Calculated properties

| compound | space group | system | functional | remark | result |
|---|---|---|---|---|---|
| Ru | P63/mmc | Sc on Ru's site at the top of the slip by 1/3[-12-10] on (10-10) | DFT-r2SCAN | not checked against measurements; the reference site may not be converged | segregation energy (on the site nearest the fault plane, negative if bound) -0.877 eV |
| GaAs | F-43m | O on As's site at the intrinsic stacking fault on (111), charge +1 | PBEsol on rescaled r²SCAN geometries (VASP) | not checked against measurements; uncertain by about 0.005 eV from the potential step across the fault | segregation energy (on the site nearest the fault plane, negative if bound, from the side of the polar fault on which the guest's energy is lower) -0.034 eV; segregation energy (on the lowest site near the fault, negative if bound, from the side of the polar fault on which the guest's energy is lower) -0.035 eV |
| substitutional Al at the Ir site 0.8 Å below the Si-terminated IrSi(011) surface | - | b < a < c setting | RPBE on rescaled rev-vdW-DF2 geometries | the same calculation in rev-vdW-DF2 missed its lab check on pure metals; reference state: a whole plane shifted sideways, so it may depend on the slab's size | segregation energy (from the like site 3.5 Å deep, negative if this site is favored) -0.11 eV |
| Co/Si-terminated CoSi(100) with one Co atom 3.0 Å below the surface replaced by Ga | - | - | rev-vdW-DF2 | this method missed its lab check on pure metals; metastable, as a structure with a displaced host atom lies lower | segregation energy (from the like site 4.3 Å deep, negative if this site is favored) -0.48 eV |
| cubic SiC | F-43m | Ga_Si at the (110) APB, after a lateral shift from the ideal structure, charge state -1 | PBEsol on r²SCAN geometries | not checked against measurements; the reference site may not be converged | segregation energy (on the site nearest the fault plane, negative if bound) 0.072 eV; segregation energy (on the lowest site near the fault, negative if bound) -0.072 eV |
| cubic intermetallic NiAl | Pm-3m | Ge_Ni at the (110) APB, shift vector 1/2[1-11], laterally offset from the ideal fault structure | PBEsol on r²SCAN geometries | not checked against measurements | segregation energy (on the site nearest the fault plane, negative if bound) -0.696 eV |
| hexagonal gallium nitride GaN | P63mc | substitutional As on the Ga site at the (10-10) IDB*, charge state 0 | PBEsol on r²SCAN geometries | not checked against measurements | segregation energy (on the site nearest the fault plane, negative if bound) -0.364 eV |
| cubic Ag | Fm-3m | Ta_Ag at the unstable stacking fault along the 1/6[11-2] slip path on (111) | PBEsol on r²SCAN geometries | not checked against measurements | segregation energy (on the site nearest the fault plane, negative if bound) 0.078 eV; segregation energy (on the lowest site near the fault, negative if bound) 0.009 eV |
| cubic intermetallic RuAl | Pm-3m | substitutional Ga on the Al site at the [001](110) unstable stacking fault | PBEsol on r²SCAN geometries | not checked against measurements; the straight path's top, though a path that relaxes sideways is lower | segregation energy (on the site nearest the fault plane, negative if bound) -0.127 eV |
| hexagonal cadmium sulfide CdS | P63mc | Ca_Cd at the (0001) I2 stacking fault, charge state 0 | PBEsol on r²SCAN geometries | not checked against measurements | segregation energy (on the site nearest the fault plane, negative if bound) 0.032 eV; segregation energy (on the lowest site near the fault, negative if bound) 0.014 eV |
| GaP | F-43m | B on Ga's site at the antiphase boundary on (110), after sliding sideways from the ideal structure, charge 0 | HSE06 on r²SCAN geometries (VASP) | not checked against measurements; the reference site may not be converged | segregation energy (on the site nearest the fault plane, negative if bound) -0.195 eV |
| F in place of one Ni atom in the top plane of the Ni-terminated δ-Ni2Si(100) surface | - | axes b < a < c, F relaxes off the site | BEEF-vdW on rescaled rev-vdW-DF2 geometries | the same calculation in rev-vdW-DF2 missed its lab check on pure metals | segregation energy (from the like site 4.4 Å deep, negative if this site is favored) -3.93 eV |
| As in place of one N atom 2.1 Å below the TiN(100) surface | - | - | RPBE on rescaled rev-vdW-DF2 geometries | the same calculation in rev-vdW-DF2 missed its lab check on pure metals; reference state: run without spin, though it may be magnetic | segregation energy (from the like site 4.3 Å deep, negative if this site is favored) -0.06 eV |
| hexagonal Si | P63/mmc | substitutional Ti on the Si site at the I3 (T2) (0001) stacking fault, charge state 0 | PBEsol on rescaled r²SCAN geometries (VASP) | not checked against measurements | segregation energy (on the site nearest the fault plane, negative if bound) 0.087 eV; segregation energy (on the lowest site near the fault, negative if bound) 0.073 eV |
| cubic Al | Fm-3m | W_Al at the (111) intrinsic stacking fault | PBEsol on rescaled r²SCAN geometries (VASP) | not checked against measurements; a relaxation didn't converge; the reference site may not be converged | segregation energy (on the site nearest the fault plane, negative if bound) 0.022 eV; segregation energy (on the lowest site near the fault, negative if bound) -0.066 eV |
| Cu | Fm-3m | Nb on Cu's site at the top of the slip by 1/6[11-2] on (111) | DFT-r2SCAN | not checked against measurements | segregation energy (on the site nearest the fault plane, negative if bound) -0.057 eV; change in the fault energy per 1% of sites (estimated for a dilute random solution) -2.6 mJ/m² |